First-principles data

Crystal; Space group; Theory; Calculated lowest direct band-gap energy E_dir [eV]
ordered Ge0.5Si0.5O2; #216; DFT-r2SCAN; 4.590